HSEsol run on BaLa2Co(11-20) surface (space group R3m), 6.1 Å film (remark: doubtful: it includes the strain energy of another functional's geometry) finished: surface energy = 0.7 J/m²
HSE12 run on ordered K0.2Na0.8I(1 0 0) surface (space group Immm), 6.9 Å film (remark: doubtful: it includes the strain energy of another functional's geometry) finished: surface energy = 0.2 J/m²
r²SCAN+SOC run on Sc3Ga(0001) surface (space group P63/mmc), 9.8 Å film finished: surface energy = 1.3 J/m²
DFT-PBEsol run on LaAg2Zn (space group R-3m), (10-10) surface, 7.9 Å film (remark: doubtful: the cells may differ in a second way, such as a distortion that only some of them made, so their differences needn't come from the stated change) finished: surface energy = 0.9 J/m²
DFT (r2SCAN) run on LiBaGaP2(1 0 0) surface (space group C2/m), 10.8 Å film finished: surface energy = 0.9 J/m²
hybrid DFT (HSE06) run on Ra2AuO3(0 0 1) surface (space group Immm), 6.7 Å film (remark: doubtful: it includes the strain energy of another functional's geometry) finished: surface energy = 0.5 J/m²
MACE-MPA-0 (machine-learned potential) run on MgHgBeS3(11-20) surface (space group P3m1), 5.8 Å film finished: surface energy = 0.3 J/m²
DFT (r2SCAN) run on MgPtPdAl(1 1 0) surface (space group F-43m), 17.4 Å film finished: surface energy = 1.2 J/m²
MS1 run on Mg4La2NiAu(1 1 0) surface (space group Amm2), 9.7 Å film (remark: doubtful: it includes the strain energy of another functional's geometry) finished: surface energy = 1.2 J/m²
DFT (r2SCAN) run on Cs2TlSb(0 1 0) surface (space group Imm2), 9.4 Å film finished: surface energy = 0.2 J/m²
hybrid DFT (HSE06) run on Ba4SbTe2Cl(1 0 0) surface (space group I4/mmm), 6.9 Å film finished: surface energy = 0.3 J/m²
PET-OMat-S (machine-learned potential) run on Fe2Pd8Al (space group C2/m), (100) surface, 6.6 Å film finished: surface energy = 1.7 J/m²